PET-OMat-S (machine-learned potential) gives Ni2CuAl (110) [No. 47] (thickness t = 6.2 Å) a surface formation energy of 1.72 J/m2. r2SCAN+D3(BJ)-ATM predicts that the (11-20) surface of BaMoSbO6 [P312] (8.1 Å film) has an electron work function of 7.14 eV.